hybrid DFT (HSE06) gives W3Nb2Ta (101) (P4/mmm, #123) (12.2-Å-thick slab) a near-Fermi-level density of states (DOS, window half-width ≈ 0.2 eV) of 0.721 states/eV per atom.

DFT (r2SCAN) predicts that a (10-10) film of LuAgSn (about 8 Å thick, with Au for the outermost Ag) has a near-Fermi-level density of states (DOS, window half-width ≈ 0.2 eV) of 0.611 states/eV per atom.

hybrid DFT (HSE06) predicts that FePdOTe (100) (P4/nmm, #129) (7.7-Å-thick slab) has a near-Fermi-level density of states (DOS, window half-width ≈ 0.2 eV) of 0.204 states/eV per atom, a spin polarization near EF of 30.04 % and a largest single-site spin moment (m_max) of 3.647 Bohr magnetons.

DFT (r2SCAN) gives ZrHf2N2 (R3m, #160) a near-Fermi-level density of states (DOS, window half-width ≈ 0.2 eV) of 0.612 states/eV per atom.

hybrid DFT (HSE06) predicts that Ni2PdPt2Fe5 (110) (Pmmm, #47) (8.5-Å-thick slab) (remark: doubtful: the cells may be in different spin or electronic states, so their differences needn't come from the stated change) has a near-Fermi-level density of states (DOS, window half-width ≈ 0.2 eV) of 0.251 states/eV per atom, a spin polarization near EF of -26.27 % and a largest single-site spin moment (m_max) of 3.560 Bohr magnetons.

hybrid DFT (HSE06) gives NbTi (110) (I4/mmm, #139) (11.4-Å-thick slab) a near-Fermi-level density of states (DOS, window half-width ≈ 0.2 eV) of 1.075 states/eV per atom.

DFT (LDA) predicts that the (100) surface of SrRhCoSi2 (I-4m2) (8.0 Å film) has a near-Fermi-level density of states (DOS, window half-width ≈ 0.2 eV) of 0.542 states/eV per atom.

hybrid DFT (HSE06) predicts that the (001) surface of Pd8InSn2 (Immm) (6.1 Å film) has a near-Fermi-level density of states (DOS, window half-width ≈ 0.2 eV) of 0.396 states/eV per atom.

optB86b-vdW gives AuSn4 (I41/a) a near-Fermi-level density of states (DOS, window half-width ≈ 0.2 eV) of 0.505 states/eV per atom.

DFT-PBEsol predicts that the (10-10) surface of Ti3Ir2Ge3 (P-62m) (6.1 Å film) has a near-Fermi-level density of states (DOS, window half-width ≈ 0.2 eV) of 0.808 states/eV per atom.

hybrid DFT (HSE06) gives a (110) thin film of LaMg8 (t_film ≈ 14 Å, surface ∥ parent {100}_cubic, outermost Mg → Cd) a near-Fermi-level density of states (DOS, window half-width ≈ 0.2 eV) of 0.435 states/eV per atom.

mBEEF gives Cu3Ag (001) (Imma, #74) (22.1-Å-thick slab) (remark: doubtful) a near-Fermi-level density of states (DOS, window half-width ≈ 0.2 eV) of 0.253 states/eV per atom.